crystal & case & theory & total carbon spin population [electrons] & total hafnium spin population [electrons] \\
\hline
diamond (C) & substitutional hafnium, spin-1/2 center with charge +1, near-Cs symmetry & PBEsol on HSE06 geometries & 0.87 & 0.13 \\